| Crystal | System | Theory | Remark | Result |
|---|---|---|---|---|
| the gas-phase reaction Ni(CH2CHCH2)Cp → NiHCp + CH2CCH2 | - | PBE0-D3(BJ) | a bond opens before this saddle, over an unknown barrier | magnitude of the imaginary vibrational wavenumber at the saddle point 458 cm-1; C-H separation at the saddle point for the dissociating bond 1.738 Å; Ni-C separation at the saddle point for the dissociating bond 2.992 Å; Ni···H distance in the TS geometry (bond making) 1.436 Å |
| gas-phase dissociation SnCl2(NCMe) → SnCl(NCMe) + Cl | NCMe: acetonitrile | B2GP-PLYP-D3(BJ)//ωB97X-D3(BJ) | not checked against measurements | energy required to break the bond at T = 0 K 4.05 eV |